Computed values

Compound	Symmetry	Theory	Result
antiperovskite La3InO	Pm-3m	DFT (LDA)	formation energy from the elements -1.56 eV/atom
Ag3 Cu5	Amm2	MACE-MPA-0 (machine-learned potential)	formation energy from the elements 0.11 eV/atom
Cd1 O4 Sc2	P-42m	DFT-HSE06	minimum optical phonon frequency ω_min at the Γ point (imaginary modes negative) 110.7 cm-1
Al2 Ga1 P3	R3	DFT-r2SCAN	density 2.928 g/cc; mean nearest-neighbor separation 2.366 Å; unit-cell parameter a 6.684 Å; unit-cell parameter c 19.05 Å; average distance from the Al site to its 4 nearest neighbors 2.369 Å